Calculated properties

Ag1 Co1 Sb2 Y2 [R3m], platinum dopant on a silver site (PtAg), substitution level 1/4
functional: DFT-PBE
remark: doubtful: it includes the strain energy of another functional's geometry
ΔE_sub: -1.4 eV

HfTi2N3 [P-3m1], neutral Hf vacancy, 24-atom cell
functional: DFT-PBEsol
mean density of states in a window of roughly ±0.4 eV centred on E_F: 0.343 states/eV per atom

wurtzite InN [P63mc], sulfur dopant on a nitrogen site (SN), substitution level 1/18
functional: DFT-PBE
lattice constant a: 3.617 Å
unit-cell parameter c: 5.866 Å
mean dopant-site bond length (CN = 4): 2.528 Å
relative variation of the volume per atom: 3.270 %

Al4 Sr1 [I4/mmm]
functional: r²SCAN+D4
computed bandgap energy: 0.0 eV

HfN [P63/mmc], (10-10) surface, 8.1 Å film
functional: DFT (LDA)
surface energy per unit area: 2.8 J m-2

C1 Hf2 N1 [C2/m], (100)-oriented surface, 9.7-Å-thick slab
functional: DFT-PBE
mean nearest-neighbor separation: 2.218 Å
geometric slab thickness excluding atomic radii: 8.009 Å
shortest interatomic distance: 2.182 Å

Ga4AsN3 [P-43m], neutral N vacancy, 32-atom cell, from the pure elements
functional: MACE-MPA-0 (machine-learned potential)
ΔE_f: 0.5 eV

ordered AlP0.75As0.25 [Amm2], neutral phosphorus vacancy (VP) (site 2 of 2), supercell size: 32 atoms
functional: r²SCAN+D4
cell spin magnetic moment: 1 Bohr magnetons
largest single-site spin moment (m_max): 0.079 Bohr magnetons